Calculated properties

AlTaO4 (space group Cmmm) (at 9 GPa) was studied in GW (G0W0 from PBE), where its theoretical bandgap energy equals 3.56 eV. triclinic potassium tetrasilicate (space group P$\bar{1}$) (uniaxial ε_[100] = -2.4%, ε$_⊥$ = 0) was studied in DFT-PBEsol, where its theoretical bandgap energy equals 4.60 eV.